First-principles data

compound; space group; case; theory; remark; result
RhCo; P3̄m1; -; PET-OMat-S (machine-learned potential); -; lowest Γ-point phonon frequency excluding acoustic modes (imaginary reported as negative) 74.80 cm-1
Ba₂Mn₂Rh₂As₃P; C2; -; PET-OMat-S (machine-learned potential); -; "G_Hill 31.38 GPa; VRH Young's modulus 77.06 GPa; ω_max(Γ) of the simulation cell 347.6 cm-1; excess enthalpy over a mechanical mixture of I4̄m2 BaMnRhP₂ and I4̄m2 BaMnRhAs₂ 8.577 meV atom⁻¹; ν_H 0.228; v_L (polycrystal) 3.658 km s⁻¹"
Sc₁₀TaGe₅; C2/m; dopants close together; HISS; -; near-Fermi-level density of states (DOS, window half-width ≈ 0.4 eV) 0.517 states/eV per atom
YScInN3; P2/m; neutral Y vacancy, 24-atom cell; HSE12s; -; calculated HOMO-LUMO gap 0.000 eV
Sr₃Cu₂In₄; C2/m; -; DFT-PBEsol; -; formation energy per atom -0.3 eV per atom
wurtzite GaAs; P63mc; Ru substituting for Ga, 1 in 24; DFT-r2SCAN; -; "cell parameter a 3.983 Å; c-axis length 6.608 Å; average nearest-neighbor distance at the 4-coordinate dopant site 2.372 Å; change in average atomic volume -0.164 %"
Ba₃Sc₂WO₉; P3̄m1; neutral Va_Ba center (site 1 of 2), 30-atom host supercell; PBEsol+SOC; doubtful: the moment doesn't fit the electron count, so bands are partly filled on this k-mesh; "net spin magnetization integrated over the cell 1.294 μ_B; highest spin magnetic moment among all atomic sites 0.317 μ_B; largest orbital moment magnitude on any atom 0.004 μ_B"
CaZnAs; C2/m; -; PET-MAD-S 1.6 (machine-learned potential); -; volume per atom 23 Å^3/atom
Ga₄NP₂Sb(112̄0) surface; P3m1; 3.8 Å thick film; r2SCAN+D3(BJ)-ATM; -; CBM depth below vacuum 3.5 eV
CoC₄N₂H₄Cl₂; -; 2D sheet; DFT-HSE06; -; E_vac − E_VBM 6.6 eV
ZrCuGeAs(100) surface; P4/nmm; 9.2 Å thick film; DFT-PBEsol; -; near-Fermi-level density of states (DOS, window half-width ≈ 0.2 eV) 0.442 states/eV per atom
HfNbZn₂; P4/mmm; -; DFT-r2SCAN; -; near-Fermi-level density of states (DOS, window half-width ≈ 0.4 eV) 0.570 states/eV per atom
6H-perovskite Ba₃CaRu₂O₉; -; -; DFT-HSE06; "not the ground state; doubtful: a missing or small moment may come from starting with too little spin, or none"; "calculated widest band gap in the vicinity of the Fermi level 1.602 eV; calculated HOMO-LUMO gap 1.602 eV; highest spin magnetic moment among all atomic sites 1.168 μ_B"
LiCNS; Pnma; (010) surface, 7.3 Å film; PBEsol+D3(BJ); doubtful: the cells may differ in a second way, such as a distortion that only some of them made, so their differences needn't come from the stated change; E_vac − E_VBM 6.2 eV
SnHgSe2; R3m; sheet, 1 layer; SevenNet-l3i5+D3(BJ) (machine-learned potential); -; formation energy per atom -0.1 eV per atom
Y₄Au₆SiGe; Fmm2; -; DFT-r2SCAN; -; "mass density 10.76 g/cm^3; mean nearest-neighbour distance 2.725 Å; cell parameter a 7.115 Å; lattice constant b 8.872 Å; c-axis length 16.02 Å; Ge–neighbour distance averaged over the 3 closest atoms 2.573 Å"
Zr2Si; I4/mcm; Na substituting for Si, 25% Na; PBEsol+SOC; -; near-Fermi-level density of states (DOS, window half-width ≈ 0.4 eV) 0.790 states/eV per atom
SrH2S2; P-3m1; sheet, 2 layers; BEEF-vdW; -; cleavage energy E_cl 0.2 J m-2
Ge₃S₂I₂; C2/m; 2D sheet, 1L; GAM; -; E_vac − E_VBM 5.2 eV
orthorhombic SrCuO₂; -; -; optB86b-vdW+U; -; near-Fermi-level density of states (DOS, window half-width ≈ 0.4 eV) 0.163 states/eV per atom
Ti₃Mo₁₃; Amm2; neutral Mo_Ti center (next to 11 Mo and 3 Ti), 32-atom host supercell; DFT-r2SCAN; -; maximum host-atom displacement Δr_max 0.027 Å
Cs₂InCrI₅Cl; I4mm; -; PBEsol+DMFT; not the ground state; calculated band gap 0.7 eV
NbRhNi₂(001) surface; Pmmn; 13.8 Å thick film; DFT (LDA); doubtful: it includes the strain energy of another functional's geometry; surface energy γ 2.9 J m-2
Cd5STeSe3; Cm; -; DFT-PBEsol; doubtful: the cell and its end members may not have kept one structure; excess enthalpy over a mechanical mixture of I4/m Cd₅SSe₄ and I4/m Cd₅STe₄ 11.05 meV atom⁻¹
ZrCo₂P₂(100) surface; I4/mmm; 3.7 Å thick film; DFT-HSE06; doubtful: it includes the strain energy of another functional's geometry; surface energy γ 1.8 J m-2
LiNi2Cu9; P-3m1; -; r2SCAN+rVV10; -; volume per atom 11 Å^3/atom
Ba₂ScPd₄Sb₃; C222; Rb_Ba center, on 1 of 6 sublattice sites; DFT-HSE06; -; substitutional energy 2.1 eV
BaCa₂Au₂; Cmc2₁; Rb_Ba center, on 1 of 6 sublattice sites; DFT-PBEsol; -; substitutional energy 0.9 eV
CaInAlF₆; P312; neutral Hᵢ center, 27-atom host supercell, chemical potentials taken from the elemental phases; MACE-MPA-0 (machine-learned potential); -; E_form 1.3 eV
MoP(110) surface; I4₁md; 7.9 Å thick film; DFT-r2SCAN; -; work function 4.4 eV
Mn₃Fe₃Ni; R3m; Cu_Fe center (next to 6 Fe, 5 Mn and 3 Ni), on 1 of 12 sublattice sites; DFT-PBEsol; doubtful; "near-Fermi-level density of states (DOS, window half-width ≈ 0.4 eV) 1.179 states/eV per atom; spin polarization near the Fermi level 11.16 %; net spin magnetization integrated over the cell 30.57 μ_B; highest spin magnetic moment among all atomic sites 2.326 μ_B"
Ti₂W(110) surface; I4/mmm; 6.8 Å thick film; DFT-r2SCAN; -; "mean nearest-neighbour distance 2.626 Å; film thickness (nucleus to nucleus) 4.436 Å; min. internuclear distance 2.600 Å"